DFT results

r²SCAN run on OsCsF8 in P4/nmm, #129 finished: average self-force constant of Cs = 29 N/m, average self-force constant of Os = 997 N/m, average self-force constant of F = 183 N/m
r²SCAN run on CuAgF5 in P-1, #2 (remark: has imaginary modes; without LO-TO splitting) finished: ω_max(Γ) = 558 1/cm